At the GAM level, Y$_2$Cu$_3$Al$_2$ (C2/m) shows a density of states within about 0.4 eV of the Fermi level of 0.613 states/eV per atom.
According to DFT-HSE06, Al2B4AsP3Sb2 (Cm) has a shear modulus (Hill average) of 80.94 GPa, a Young's modulus (Hill average) of 194.6 GPa, an energy of mixing from AlB2P2Sb and AlB2As2Sb in the P3m1 structure of -24.87 meV/atom, a Poisson's ratio (Hill average) of 0.202, a Vickers hardness (empirical estimate) of 12.22 GPa and a longitudinal speed of sound in a polycrystal of 7.238 km/s.
According to AM05, the (100) face of Na$_2$HgSnSe$_4$ (I$\bar{4}$) (d$_{slab}$ = 6.7 Å) has an electron affinity of 3.5 eV.
According to DFT-PBEsol, a neutral O vacancy (3-fold site) in BaNiSe2O8 (R-3) (36-atom cell) has a net spin moment of the cell of 6 μB and a largest spin moment on one atom of 1.577 μB.
According to DFT-r2SCAN, a two-dimensional (2D) nanosheet of astatine has a height between the outermost atoms of 0.000 Å.
According to MS-PBEl, the point defect $\mathrm{V_{Mo}}^{0}$ (5-fold site) in Ta$_3$WMo$_2$N$_4$ (P4mm) (40-atom supercell, referenced to the pure elements) (remark: doubtful: it includes the strain energy of another functional's geometry) has a defect formation energy of 0.7 eV.
According to DFT-HSE06, the (010) face of Si$_2$GeN$_4$ (P2$_1$/m) (d$_{slab}$ = 7.4 Å) has a theoretical band gap of 2.3 eV.
According to HSEsol, the (110) face of Hf$_4$PdCu (P4/mmm) (d$_{slab}$ = 11.2 Å) has a work function of 3.9 eV.
At the PET-OMat-S+D3(BJ) (machine-learned potential) level, Mg$_2$Ga$_2$S$_2$Se$_3$ (P$\bar{3}$m1) shows a lowest optical phonon at the zone centre (negative if imaginary) of 33.22 cm⁻¹.
At the DFT-r2SCAN level, the point defect $\mathrm{As_{Te}}$ (4-fold site) in scandium sesquitelluride (P$\bar{1}$) (substitution level 1/18) shows a theoretical widest gap near the Fermi level of 0.563 eV and a theoretical gap between filled and empty levels of 0.000 eV.
According to r²SCAN+SOC, the (110) surface of TaAuAg (P4/nmm) (8.1 Å film) has a work function of 4.5 eV.
At the DFT-PBEsol level, Sc$_6$Te$_3$SeS$_2$ (C2/m) shows a theoretical band gap of 0.0 eV.